single Mo adatom on the Ru(0001) surface whose outermost layer is one-quarter Mn
functional: DFT-PBEsol
remark: not checked against measurements; the added element's arrangement is assumed
surface migration energy by the hopping mechanism, easiest direction: 0.802 eV

single oxygen atom on the (111) face of aluminum
functional: RPBE
remark: the same calculation in r2SCAN+rVV10 missed its lab check on barriers
surface migration energy by the hopping mechanism, easiest direction: 0.727 eV